DFT results

The silicon impurity atom on the (111) facet of copper (Cu) [Fm-3m] (Si substituting for an edge Cu atom of the close-packed B-type step (triangular microfacet) on unreconstructed vicinal (332), terrace width 11.7 Å, one Si per 7.6 Å of step) was studied in PBEsol (remark: converged only to about 0.04 eV), where its work-function shift Δφ with respect to the clean surface equals 0.12 eV.

Within PBEsol, adsorbed atomic H on the (0001) surface of Ru [P63/mmc] (unreconstructed, with the A step (close-packed, with a square microfacet), on the vicinal (01-19) surface with terraces 10.5 Å wide on average, between A and B steps in turn, one H per 8.1 Å of step, with H at the step, in an fcc hollow, bonded to 1 Ru of the step's foot and 2 Ru of the terrace) (remark: converged only to about 0.04 eV) is found to have a work-function shift Δφ with respect to the clean surface of -0.05 eV.

The H adatom on the (110) surface of molybdenum (Mo) [Im-3m] (unreconstructed vicinal (5 4 -1) face with terraces 11.5 Å across, ledges along [1-11] decorated with one H per 8.1 Å, each binding to 2 edge-row Mo and 1 terrace Mo) was studied in PBEsol (remark: converged only to about 0.04 eV), where its work-function shift Δφ with respect to the clean surface equals 0.01 eV.